Simulation summary

At the r2SCAN meta-GGA level, Al2BAs3 (space group Imm2, no. 44) (under biaxial strain of +0.5% in the (100) plane) shows an atomic volume of 20 Å³ per atom.
At the DFT-LDA level, Y2TiIn2 (space group Immm, no. 71) shows a net spin moment of 0.2 Bohr magnetons per atom.
According to GGA-PBEsol, MgPb5 (space group P-62m, no. 189) has a density of states within about 0.2 eV of the Fermi energy of 0.540 states/eV per atom.
According to DFT-LDA, InB3As2Sb2 (space group C2) has a calculated band gap of 0.2 eV.
At the PET-MAD-S 1.6 (machine-learned potential) level, Mg3CuS3Se (space group Cm, no. 8) shows a B0 of 57 GPa.
At the PET-OMat-S (machine-learned potential) level, AlB4As5 (space group R3m, no. 160) shows a B0 of 104 GPa.
At the HSE06 hybrid DFT level, Y2Rh2In (space group Immm) shows a density of states within about 0.2 eV of the Fermi energy of 0.468 states/eV per atom.
According to GGA-PBEsol, Sr2Pt3Ge (space group R-3m) has a B0 of 116 GPa.
According to r²SCAN-L, ScCoRhSi2 (space group I-4m2, no. 119) has a ΔHf of -0.8 eV atom⁻¹.
According to r²SCAN+SOC, CaAgIn (space group I4/mmm, no. 139) has an atomic volume of 26 Å³ per atom.
According to HSE06 hybrid DFT, ordered Zr0.5Hf1.5AlC (space group P3m1, no. 156) (at the lattice parameters of ZrNb3Al2C2) has a calculated band gap of 0.0 eV.
At the SOGGA level, SnSiC (space group P-3m1, no. 164) shows an atomic volume of 17 Å³ per atom.